DFT results

Q: What does r2SCAN give for a (100) slab of GeMn2SiY (thickness ≈ 8 Å, Re substituted for the outermost Mn)?
A: The D(E) averaged from about 0.2 eV below to about 0.2 eV above E<sub>F</sub> is 0.714 states/eV per atom.